First-principles data

compound  symmetry  case  functional  remark  ionization energy [eV]
BeCdSSe  P3m1  (11-20) surface, 17.1 Å film  GGA-PBEsol  -  5.10
ZnHgS2  -  thin film exposing the (11-20) face, approximately 8 Å thick, indexed in the ordered unit cell, with Se on the outermost S sites  HSE  -  6.33
(001) perovskite IrSrO3 surface  -  11.0 Å thick  HSEsol+SOC  doubtful: this k-mesh is coarse for a metal  5.52
(010) AlGa3N2As2 surface  Cm, No. 8  5.3 Å thick  r²SCAN  -  5.27
Ca2MnBr6  -  sheet  DFT-LDA  -  6.40
ScSe2  -  Y substituting for Sc in a sheet, 1 in 12  r2SCAN+D3(BJ)  -  6.33
barium thioaluminate (BaAl2S4)  -  thin film exposing the (100) face, approximately 8 Å thick, indexed in the ordered unit cell, with Te on the outermost S sites  HISS  -  6.67
(010) Ge5S2SeTe2 surface  Cm, No. 8  5.9 Å thick  WC  -  4.77
Be2ZnTe3  Cc  (010) surface, 18.3 Å film  DFT-LDA  -  5.40
(010) ReLi5N4 surface  Pmmn, No. 59  6.7 Å thick  GGA-PBEsol  -  3.98
ZrTeSe4  P2/m  sheet, 1 layer  mTASK  -  5.67
Cd4MgSe5  -  thin film exposing the (010) face, ~9 Å thick ({110} of the parent cubic lattice), outermost Se replaced by Te  r²SCAN  -  5.52